Al dangling bond (backed by three N) with added OH near the interface of Si3N4 on the polar faces of Al0.25Ga0.75N, 0.7 Å inside Al0.25Ga0.75N from interface 1, where its (0001) metal face meets Si3N4
functional: DFT-HSE06
remark: one site in one model; shallow levels aren't counted; a lower structure may be missing; its depth differs with its charge
stable charge across the gap of Al0.25Ga0.75N: 0.00 e